First-principles data

At the GGA-PBEsol level, UPt4B (space group P6/mmm) shows a DOS near E_F (about ±0.4 eV) of 1.428 states/eV per atom, a degree of spin polarisation around E_F of 75.04 % and a maximum spin magnetic moment on a single atom of 2.056 Bohr magnetons. At the HSE level, tetragonal Sr2Cu2HgO2Se2 (space group #139) shows a DOS near E_F (about ±0.2 eV) of 0.028 states/eV per atom. According to r²SCAN, tetragonal Co6IrPt (space group #123) has a total magnetic moment per atom of 1.64 μB per atom. According to PBEsol+SOC, Co2PtPd (space group P4/nmm) has a total magnetic moment per atom of 1.07 μB per atom. According to GGA-PBEsol, hexagonal WRh3 (space group #194) has an elastic constant C33 of 584.3 GPa, an elastic constant C44 of 140.0 GPa, an isotropic Poisson ratio (VRH) of 0.288, a longitudinal sound speed in the polycrystalline material of 6.008 km/s, a polycrystalline transverse sound velocity of 3.280 km/s and a Debye temperature from elastic constants of 453.4 K. At the MACE-MPA-0 (machine-learned potential) level, cubic CuAg7 (space group #225) (+2% biaxial (100) strain at constant perpendicular cell length) shows a total energy per atom referenced to zero strain of 7.916 meV per atom and an average in-plane stress (σ_xx + σ_yy)/2 (tensile > 0) of 3.442 GPa. At the rVV10 level, orthorhombic Hf4Pd4BiSb3 (space group #42) shows a DOS near E_F (about ±0.4 eV) of 0.687 states/eV per atom. At the GGA-PBEsol level, Fe7Ni (space group I4/mmm) shows a VRH shear modulus G of 88.44 GPa, an E_Hill of 225.5 GPa, an elastic constant C11 of 304.9 GPa, an elastic constant C12 of 70.23 GPa, an elastic constant C13 of 128.9 GPa and an elastic constant C33 of 236.2 GPa. At the r²SCAN level, triclinic Li2GeTe3 (space group #1) shows an atomic volume of 29.5 Å³/atom. According to DFT-LDA, tetragonal LiPtPd2 (space group #123) (constrained to the MgPtPd2 lattice) has a calculated electronic band gap of 0.00 eV. At the r²SCAN level, monoclinic K2Li2HfTe4 (space group #12) shows a ΔE_f of -1.19 eV/atom. At the r²SCAN level, rhombohedral WSi3C4 (space group #160) shows an atomic volume of 11.0 Å³/atom. At the rSCAN level, Pb5Ge6C (space group Pm) (remark: doubtful: it includes the strain energy of another functional's geometry) shows a ΔE_f of 0.39 eV/atom. At the SOGGA level, Sc2RuRhCo4C2 (space group I4/mmm) (remark: doubtful: it includes the strain energy of another functional's geometry) shows a ΔE_f of -0.34 eV/atom. At the r²SCAN+rVV10 level, hexagonal SiC (space group #194) shows a length of lattice vector a of 3.078 angstrom, a c-axis length of 7.207 angstrom, a crystallographic density D_x of 2.252 g/cm^3 and a mean nearest-neighbour (NN) spacing of 1.777 angstrom. Experiment gives SiC (6H, P63mc) a density of 3.22 g/cm³ (ceramic, 298 K, hot-pressed SiC-N grade, minor sintering additives, about 0.6 wt% O). According to GFN1-xTB (tight binding), Ag2ClI (space group P3m1) has an elastic constant C13 of 31.29 GPa, an elastic constant C33 of 53.29 GPa, an elastic constant C44 of 4.90 GPa, an isotropic Poisson ratio (VRH) of 0.415, a longitudinal sound speed in the polycrystalline material of 3.121 km/s and a polycrystalline transverse sound velocity of 1.192 km/s. At the HSE level, rhombohedral AuScO2 (space group #166) (constrained to the AgScO2 lattice) shows a calculated electronic band gap of 2.85 eV. According to optB88-vdW, CdO (space group Fm-3m) has a Debye temperature from elastic constants of 381.8 K. Measurements on CdO (Fm-3m) find a Debye temperature of 255 K (NaCl structure, diffraction, neutral-atom scattering factors, X-ray Debye-Waller factors). According to MACE-MPA-0 (machine-learned potential), tetragonal Fe2CdSi (space group #123) has a bulk modulus K of 81 GPa. At the GW (G₀W₀@PBE) level, cubic MoC (space group #216) shows a DOS near E_F (about ±0.2 eV) of 0.589 states/eV per atom and an average v_F of 3.860 10⁵ m/s. According to MS2, tetragonal Ca2HfGeO6 (space group #87) has a median optical transition energy E_med of 9.225 eV. At the PET-OMAD-S (machine-learned potential) level, orthorhombic LiGaSnSe4 (space group #40) shows a polycrystalline transverse sound velocity of 1.662 km/s and a Debye temperature from elastic constants of 187.4 K. According to TPSSh, monoclinic AgNCO (space group #11) has a calculated direct band gap of 4.097 eV. At the r²SCAN+rVV10 level, monoclinic W2N3I3 (space group #6) shows a ΔE_f of -0.23 eV/atom. According to PET-MAD-S 1.6 (machine-learned potential), rhombohedral Nb3Ru4In (space group #166) has a ΔE_f of -0.31 eV/atom. At the r²SCAN+D3(BJ) level, triclinic C4H6Cl10Ge4 (space group #2) shows a ΔE_f of -0.65 eV/atom. According to r²SCAN+D3(BJ), rhombohedral NbS2 (space group #166) (uniaxial [11-20] strain of -3%, laterally clamped) has a DOS near E_F (about ±0.2 eV) of 0.549 states/eV per atom, an average v_F of 4.749 10⁵ m/s, a total energy per atom referenced to zero strain of 8.932 meV per atom and a uniaxial tensile stress (negative in compression) of -5.133 GPa. According to r²SCAN, orthorhombic Ti3Ni4Ge4 (space group #71) has an atomic volume of 13.7 Å³/atom. At the DFT-LDA level, orthorhombic W4ReMo3Sn4 (space group #38) (ε_biax = +1.5% in the (100) plane) shows a DOS near E_F (about ±0.4 eV) of 0.448 states/eV per atom. At the GGA-PBEsol level, tetragonal FeAgCu2 (space group #119) shows a bulk modulus K of 153 GPa. According to GAM, tetragonal Nb8Re (space group #139) has a DOS near E_F (about ±0.2 eV) of 1.181 states/eV per atom. At the rev-vdW-DF2 level, monoclinic Mg2MnCl6 (space group #12) (FM spin arrangement) (remark: doubtful) shows an electron effective mass of 2.25 m_e.